Simulation summary

Cu4CdAl [#12], in the unit cell of Cu4ZnAl by HSE06 => DOS near EF (about ±0.2 eV) 0.212 states/eV per atom
U2Co3Si [#194], (0001) biaxial strain, ε = +2.4% by MACE-MPA-0 (machine-learned potential) => V/N 14.3 Å³ per atom
Lu2IrCo [#123], external pressure of 2.5 GPa by LAK => DOS near EF (about ±0.2 eV) 0.338 states/eV per atom, Fermi-surface average of vF 5.835 10⁵ m/s, spin polarisation near the Fermi level 2.87 %, largest local magnetic moment (spin contribution) 1.419 μ_B
In2SnSTe2 [P3m1] by PET-MAD-S 1.6 (machine-learned potential) => lowest zone-center optical phonon frequency (negative if imaginary) 48.09 cm⁻¹